Computed values

AlCl3 adsorbed on the Ru(0001) surface; rev-vdW-DF2 (remark: some starts fell apart, so it may be short-lived); shortest bond from adsorbate Al to surface Ru 2.49 Å; shortest bond from adsorbate Cl to surface Ru 2.47 Å; longest Al-Cl bond length within the adsorbate 2.29 Å